DFT results

Crystal; Case; Functional; Remark; d_SAM (top uncoated-surface atom to top adsorbate atom, excl. H) [Å]
bare β-Ga2O3(010); ordered monolayer of the alcohol C8H18O (R-OH → RO* + H*, R = octyl, H* on a surface anion), 4.37 molecules per nm², 3 per cell; rev-vdW-DF2; this kind of calculation missed its lab check; 9.1
bare Al(111); ordered monolayer of the carboxylic acid C7H5F9O2 (R-COOH → RCOO* + ½ H2, R = 1H,1H,2H,2H-perfluorohexyl), 3.63 molecules per nm², 1 per cell; rev-vdW-DF2; this kind of calculation missed its lab check; 10.1
bare α-Al2O3(1-102); ordered monolayer of the amine C10H6F17N (R-NH2 → RNH2*, R = 1H,1H,2H,2H-perfluorodecyl), 2.74 molecules per nm², 2 per cell; rev-vdW-DF2; this kind of calculation missed its lab check; 11.0
bare tetragonal SrTiO3(001), TiO2-ended; ordered monolayer of the carboxylic acid C13H26O2 (R-COOH → RCOO* + H*, R = dodecyl, H* on a surface anion), coverage 3.3 molecules nm⁻², 1 per surface cell; rev-vdW-DF2; this kind of calculation missed its lab check; 11.3
bare Rh(111); ordered monolayer of the phosphonic acid C11H26NO3P (R-PO(OH)2 → RPO3H* + ½ H2, R = 11-aminoundecyl), 4.02 molecules per nm², 1 per cell; rev-vdW-DF2; this kind of calculation missed its lab check; 13.1
clean MgO(100) surface; ordered monolayer of the sulfonic acid C12H26O3S (R-SO3H → RSO3* + H*, R = dodecyl, H* on a surface anion), coverage 3.25 molecules nm⁻², 2 per surface cell; rev-vdW-DF2; this kind of calculation missed its lab check; 12.1
clean RuAl(110) surface; ordered monolayer of the sulfonic acid C6H6O3S (R-SO3H → RSO3* + ½ H2, R = phenyl), coverage 3.19 molecules nm⁻², 2 per surface cell; rev-vdW-DF2; "this kind of calculation missed its lab check; r2SCAN+rVV10's magnetism here may be an artefact; a ring has leant over, and binds through its carbons"; 5.6